Computed values

[r2SCAN + spin-orbit coupling] Ba₄Te₃Se (No. 65): undoped conductivity over relaxation time (900 K) = 0.00018 ×10¹⁸ per Ω m s
[r2SCAN] BaB2S3O13 (Pnma): mean on site force constant (Ba) = 98 N/m, mean on site force constant (B) = 482 N/m, mean on site force constant (S) = 1276 N/m, mean on site force constant (O) = 412 N/m
[r2SCAN] InAlP₂Se₈ (No. 16): powder d = 9.01 pm/V, largest d with pump and harmonic polarised alike = 12.3 pm/V, Miller ratio = 0.133 pm/V
[r2SCAN] BaBi₂Ga₂O₇ (No. 5): electronic permittivity = 3.70, ionic permittivity = 6.46, refractive index = 1.92, birefringence = 0.169, reflectance below the gap = 0.100, electronic polarisability = 24.2 Å³ per formula unit
[r2SCAN] Be5Te3Se2 (I-4m2) (remark: signs depend on the cell's orientation): piezoelectric stress coefficient (e15) = 0.28 C/m², piezoelectric stress coefficient (e31) = 0.28 C/m²
[r2SCAN + spin-orbit coupling] α-BaZrF₆, mobile electrons (remark: The electrons are so heavy that they may hop rather than move in bands, which the calculation assumes): highest power factor over relaxation time (300 K) = 5.0 ×10¹⁰ W/(m K² s), highest power factor over relaxation time (600 K) = 5.5 ×10¹⁰ W/(m K² s), highest power factor over relaxation time (900 K) = 5.0 ×10¹⁰ W/(m K² s)
[r2SCAN] Zr₃Pd₄Bi₂Sb₂ (No. 121), at 300 K: lattice thermal conductivity within one 100 nm grain (a) = 3.2 W/(m K), lattice thermal conductivity within one 100 nm grain (b) = 3.2 W/(m K), lattice thermal conductivity within one 100 nm grain (c) = 2.8 W/(m K)
[r2SCAN and r2SCAN+rVV10] ZnIn2Se2S2 (P1): static permittivity = 9.6